Calculated properties

According to Stillinger-Weber (force field), a two-dimensional structure of ordered MoTe$_{1.25}$Se$_{0.75}$ (remark: doubtful: the cell and its end members may not have kept one structure) has a mixing energy relative to isostructural MoSe$_{2}$ and MoTe$_{2}$ sheets of 20.24 meV/atom.